Computed values

When a neutral S atom on C's site in H-covered diamond(111) (0.88 nm² cell) is calculated with r2SCAN+rVV10 (remark: a carrier lies partly on the slab's underside; its electronic state is in doubt; the dopant has lost some of that site's bonds), the average S–host bond length for S in the third atomic layer is 1.72 Å.